Ba2Ga [I4/mmm, no. 139]; r2SCAN+rVV10; volume per atom: 42.7 A^3/atom
V2MnSi6 [C222]; r2SCAN meta-GGA; volume per atom: 12.1 A^3/atom
Rb2PuBr6 [P21/c, no. 14]; r2SCAN+U; volume per atom: 37.6 A^3/atom
Sc3Ga [Immm, no. 71]; r2SCAN meta-GGA; volume per atom: 21.6 A^3/atom
Ti6Al2P [P-62m, no. 189]; r2SCAN meta-GGA; volume per atom: 16.2 A^3/atom
TaNb6Bi [Pm-3, no. 200]; r2SCAN meta-GGA; volume per atom: 18.8 A^3/atom
Ag2Ni2AsO6 [C2/m, no. 12]; r2SCAN+U; volume per atom: 12.1 A^3/atom
ZrTiC [C2/m, no. 12]; r2SCAN meta-GGA; volume per atom: 15.2 A^3/atom
Bi6MgO4(AsO4)4 [P-1]; r2SCAN meta-GGA; volume per atom: 14.3 A^3/atom
CsRbMnF5 [Pmmm, no. 47]; r2SCAN+U; volume per atom: 20.2 A^3/atom
Ni5Al2Si [Pbam, no. 55]; r2SCAN meta-GGA; volume per atom: 11.1 A^3/atom
CrV2O5 [Cc, no. 9]; r2SCAN+U; volume per atom: 10.2 A^3/atom